r2SCAN meta-GGA gives a Zn atom (bonded to 4 O; to 5 O without the defect; 3.65 Å from the defect) at an O vacancy (charge +2; the missing O was bonded to 1 Ga and 2 Zn; nearest metals Ga at 2.0 Å, Zn at 2.1 Å, Zn at 2.7 Å, Ga at 3.1 Å and Ga at 3.1 Å) in amorphous phase of InGaZnO$_4$ (3 K/ps quench) (remark: such values missed their lab check; a learned potential made the glass; the structure isn't a minimum in HSE06; includes a lasting rearrangement of the glass) a C_Q(⁶⁷Zn) of -10.6 MHz and an EFG asymmetry parameter η of 0.79.
HSE06 on r2SCAN geometries gives a Zn atom (bonded to 4 O; 3.29 Å from the defect) at interstitial H (charge -1; as a hydroxyl; nearest metals Ga at 2.4 Å, Zn at 2.5 Å, Zn at 2.6 Å, Ga at 2.8 Å and Ga at 3.0 Å) in In-Ga-Zn oxide (amorphous, 1:1:4 metal atomic ratio) (remark: such values missed their lab check; a learned potential made the glass; it may ionize in a larger cell; metals trap two of the electrons, and in HSE06 such forms are almost never as stable as charge +1) a C_Q(⁶⁷Zn) of 14.1 MHz.
LAK on r2SCAN geometries gives a Zn atom (bonded to 4 O and 1 H; to 4 O without the defect; 1.95 Å from the defect) at an O vacancy holding one H (charge -1; as H on metal; the missing O was bonded to 2 Ga and 1 Zn; nearest metals Ga at 1.6 Å, Zn at 2.0 Å, In at 3.0 Å, Zn at 3.2 Å and Zn at 3.4 Å) in In-Ga-Zn oxide (amorphous, 1:1:2 metal atomic ratio) (remark: such values missed their lab check; a learned potential made the glass; it may ionize in a larger cell; metals trap two of the electrons, and in HSE06 such forms are almost never as stable as charge +1; includes a lasting rearrangement of the glass) a C_Q(⁶⁷Zn) of -20.4 MHz.
HSE06 on r2SCAN geometries gives a Zn atom (bonded to 4 O; 2.79 Å from the defect) at an O vacancy holding one H (charge -1; as H on metal; the missing O was bonded to 1 In and 3 Zn; nearest metals Zn at 1.5 Å, Zn at 2.0 Å, Zn at 2.1 Å, In at 2.1 Å and In at 3.5 Å) in amorphous In-Zn oxide (In:Zn = 1:3) (remark: such values missed their lab check; a learned potential made the glass; it may ionize in a larger cell; metals trap two of the electrons, and in HSE06 such forms are almost never as stable as charge +1) a C_Q(⁶⁷Zn) of 30.7 MHz.